tetragonal WO3 in P4/ncc, Sc substituting for W, 1 in 8 | PBEsol | maximum site-projected spin moment 0.748 μ_B
SmRhO₃ in Pnma | HSE06 | maximum site-projected spin moment 4.879 μ_B
Hf₂CrN₃ in P3̄m1 | HSE06 | maximum site-projected spin moment 2.381 μ_B
CoCuCrS₄ in P222 | HSE06 (remark: doubtful) | maximum site-projected spin moment 2.314 μ_B
Sr₃VN₃ in Cmcm, neutral nitrogen monovacancy (v_{N}) (site 1 of 2), supercell of 28 atoms | BLYP (remark: doubtful: differences from other cells or methods may come from unequal k-meshes, smearings or other settings) | maximum site-projected spin moment 0.598 μ_B
Hf₃VTe₈ in R3̄m, two-dimensional (2D) nanosheet, 1-layer | GAM (remark: doubtful) | maximum site-projected spin moment 1.939 μ_B
Sn₅GeSe₆ in C2/m, neutral tin on the selenium site (Sn_{Se}) (site 1 of 2), supercell of 36 atoms | LDA | maximum site-projected spin moment 0.000 μ_B
LaNbMnGe₂(100) slab in I4̄m2, 4.0 Å thin film | HSE12 | maximum site-projected spin moment 3.789 μ_B